r²SCAN+rVV10 predicts that an unsupported (111) nanosheet comprising 5 cationic layers of c-HfO₂ (Fm-3m) (2 O replaced by NH on each surface per 44 Å² cell) (remark: not checked against measurements; the film left that phase as it relaxed, and what it became depends on the search) has an ECoN in cation layer 1 from the surface (mean of both sides) of 6.4, an ECoN in cation layer 2 from the surface (mean of both sides) of 7.2 and an ECoN in cation layer 3 from the surface (mean of both sides) of 7.0.